First-principles data

- ordered Sc0.5In0.5N (C2/m, #12), ε_biax = +3% in the (001) plane: r2SCAN meta-GGA hole mass (harmonic mean over directions) 0.654 m_e, energy relative to the unstrained cell 20.37 meV/atom, mean in-plane stress, positive in tension 8.687 GPa
- InCuAg2 (P3m1, #156), ε_biax = -0.75% in the (0001) plane: DFT (PBEsol) energy relative to the unstrained cell 0.796 meV/atom, mean in-plane stress, positive in tension -0.960 GPa
- MoHfC2 (P-3m1): r2SCAN meta-GGA volume 12 Å³ per atom
- Zn2PbN2 (P2/m, #10): DFT (PBEsol) theoretical band gap 0.0 eV
- SnPb2S2Se (Imm2, #44), +1% uniaxial strain parallel to [100]: DFT-LDA volume 25 Å³ per atom
- Ti2Ta3C5 (C2/m): DFT (PBE) volume 11 Å³ per atom
- Pb2Cu5Ag (Amm2, #38), constrained to the AgCu5Sn2 lattice: RPBE theoretical band gap 0.0 eV
- Ti3Sr2BaO9 (P-3m1, #164): DFT-LDA theoretical band gap 1.7 eV
- ordered Ta0.5Nb0.5C (Pmmn, #59): SevenNet-l3i5 (machine-learned potential) volume 11 Å³ per atom
- LiBS2 (R3m), at 6 GPa: DFT (PBE) volume 14 Å³ per atom
- ordered Mg0.5Zn0.5O (C2/m, #12), +1% uniaxial strain parallel to [010]: r2SCAN meta-GGA (remark: without LO-TO splitting) top optical phonon 589 cm⁻¹
- Al2TaTi (I4/mmm, #139): DFT (PBE) volume 16 Å³ per atom